Calculated properties

Calculations on a (11-20) slab of zinc manganese sulfide ZnMnS2 (P3m1) with r2SCAN+U yield an ionization potential of 6.18 eV.

With r2SCAN meta-GGA, we obtain for rocksalt GaN(100) surface (Fm-3m) an ionization potential of 4.77 eV. As measured, GaN (P63mc) has an ionisation energy of 7.5 eV (p-type; sum of electron affinity and band gap).

Calculations on AlAsO4(100) surface (I-4) with r2SCAN meta-GGA yield an ionization potential of 8.75 eV.

Calculations on the (110) surface of zinc-blende BeSe (F-43m) with r2SCAN+rVV10 yield an ionization potential of 6.22 eV.

Calculations on S2SeY2(100) surface (Pnma) with r2SCAN meta-GGA yield an ionization potential of 5.80 eV.

Calculations on N2SiSr(100) surface (P21/c) with r2SCAN+rVV10 yield an ionization potential of 2.34 eV.

With r2SCAN+rVV10, we obtain for CdGaSbTe(11-20) surface (R3m) an ionization potential of 5.11 eV.

With r2SCAN+rVV10, we obtain for ordered HgSe0.25S0.75(110) surface (Pmn21) an ionization potential of 5.66 eV.

Calculations on the (0001) surface of 2H-NbS2 (P63/mmc) with r2SCAN+rVV10 yield an ionization potential of 6.30 eV.

Calculations on wurtzite HgSe(10-10) surface (P63mc) with r2SCAN+rVV10 yield an ionization potential of 5.49 eV. In experiments on HgSe (F-43m), the ionisation energy is 5.8 eV (photoelectric threshold).

Calculations on ordered MgSn0.5Ge0.5N2(010) surface (Pmn21) with r2SCAN meta-GGA yield an ionization potential of 4.86 eV.

With r2SCAN meta-GGA, we obtain for a (01-1) slab of calcium zirconium nitride Ca4ZrN4 (P-1) an ionization potential of 2.48 eV.

Calculations on the (010) surface of KTlSe3 (Cmc21) with r2SCAN meta-GGA yield an ionization potential of 3.76 eV.

Calculations on the (110) surface of Li4Sr3P4 (Immm) with r2SCAN+rVV10 yield an ionization potential of 2.53 eV.

With r2SCAN+D4, we obtain for P(100) surface (C2/m) an ionization potential of 6.28 eV.

With r2SCAN meta-GGA, we obtain for the (01-11) surface of Bi2O3 (P-3m1) an ionization potential of 4.81 eV.